| Compound | Space group | Theory | Formation enthalpy [eV per atom] |
|---|---|---|---|
| Na3La3Mo20S46 | P1, No. 1 | r²SCAN+rVV10 | -1.15 |